According to transition-state theory on PBEsol with r2SCAN+rVV10's prefactor, a lone Fe adatom at a square-microfaceted A step on Cu(111) (remark: the same calculation in r2SCAN+rVV10 missed its lab check on barriers) has a rate per path of descending the step by a hop (25 °C) of 0.38 s⁻¹, a rate per path of descending the step by a hop (100 °C) of 150 s⁻¹, a rate per path of descending the step by a hop (250 °C) of 130000 s⁻¹ and a rate per path of descending the step by a hop (400 °C) of 5.5e+06 s⁻¹.